First-principles data

With DFT-r2SCAN, we obtain for Au₃La₁₀As₈O₁₀ [No. 87] a states at the Fermi level of 0.055 per eV per atom.